DFT results

At the r2SCAN on r2SCAN+rVV10 geometries level, a surface Mo atom (bonded to H and 10 Mo, and to Si of the adsorbate; level with the adsorbate-free surface's top heavy atom; one of 2 alike) beside the adsorbed product of the step SiH2Cl2 → SiH2Cl* + Cl* on adsorbate-free Mo (110) facet (surface coverage 0.89 nm⁻²) (remark: the product may have lower forms) shows a Bader charge on Mo in the ground state of 0.12 e and a Q_Bader of Mo (final state, incl. core-hole charge) of -0.36 e. At the r2SCAN on r2SCAN+rVV10 geometries level, a Mo atom (in CHCl3MoO2; bonded to 2 O and 3 Cl, and to O of the surface) of the adsorbed product of the step O-MoCl4* + HCOOH → O-MoCl3(O2CH)* + HCl (earlier: MoCl5 binds at O-H and loses Cl as HCl) on (101) face of alpha-cristobalite SiO2 carrying 4.9 hydroxyls per square nanometre as single silanols (surface coverage 0.61 nm⁻²) (remark: the product may have lower forms) shows a Bader charge on Mo in the ground state of 2.31 e and a ground-state local spin moment of Mo of 0.82 Bohr magnetons. According to DFT-r2SCAN, a carbon atom occupying a sulfur lattice site in 2H-MoS2 (2H polytype, experimental lattice constants, charge state -2) has a mean Bader charge on 3 Mo atoms at 2.0 Å from the defect centre of 1.31 e, a S Bader charge (one atom, 2.8 Å from the defect center) of -0.65 e, a mean Bader charge on 6 S atoms at 3.2 Å from the defect centre of -0.67 e, a mean Bader charge on 3 Mo atoms at 3.8 Å from the defect centre of 1.25 e and a mean Bader charge on 2 S atoms at 4.0 Å from the defect centre of -0.62 e.